Simulation summary

GGA-PBEsol gives Ta2Pt (space group I4/mcm) a volume of 17.3 Å³ per atom.

PET-OMAD-S (machine-learned potential) gives Hf3In4 (space group P4/mbm) a volume of 22.7 Å³ per atom.